First-principles data

Q: What does r2SCAN+rVV10 give for a free-standing (001) film of 6 cation layers cut from antipolar orthorhombic (Pbca) HfO2 (indexed on a 10.0 × 5.2 × 5.0 Å cell, with 2 × (O replaced by NH) on each face per 52 Å² cell) (remark: not checked against measurements)?
A: The surface energy (mean of both faces, relative to the crystal and free NH3 and H2O at 0 K) is 2.62 J/m², the energy relative to the bulk monoclinic (P21/c) phase and free NH3 and H2O at 0 K is 732.9 meV per cation, the energy of the crystal that it was cut from relative to the bulk monoclinic (P21/c) phase is 24.0 meV per cation and the energy change from the bare film (per O replaced by NH, taking up NH3 and giving off H2O, negative if favorable) is 0.665 eV.

Q: What does r2SCAN on r2SCAN+rVV10 geometries give for a free-standing (101) slab of tetragonal (P42/nmc) ZrO2 with 2 cation layers (indexed on a 3.6 × 3.6 × 5.2 Å cell, bare) (remark: not checked against measurements)?
A: The surface energy (mean of both faces) is 1.18 J/m², the energy relative to the bulk monoclinic (P21/c) phase is 918.2 meV per cation, the energy of the crystal that it was cut from relative to the bulk monoclinic (P21/c) phase is 79.8 meV per cation and the magnitude of the difference between its faces' vacuum levels is 0.00 eV.

Task: estimate the r2SCAN+rVV10 result for a free-standing (100) film of 6 cation layers cut from antipolar orthorhombic (Pbca) Hf0.5Zr0.5O2 (indexed on a 10.0 × 5.2 × 5.1 Å cell, Hf and Zr in alternate planes, with 1 × (O replaced by 2 F) on each face per 27 Å² cell) (remark: not checked against measurements).
Answer: surface energy (mean of both faces, relative to the crystal and free HF and H2O at 0 K) 0.58 J/m², energy relative to the bulk monoclinic (P21/c) phase and free HF and H2O at 0 K 182.5 meV per cation, energy of the crystal that it was cut from relative to the bulk monoclinic (P21/c) phase 21.6 meV per cation, energy change from the bare film (per O replaced by 2 F, taking up HF and giving off H2O, negative if favorable) -2.733 eV, magnitude of the difference between its faces' vacuum levels 0.00 eV and change in ionisation energy from the bare film (from the bulk band edge, mean of both faces) 1.18 eV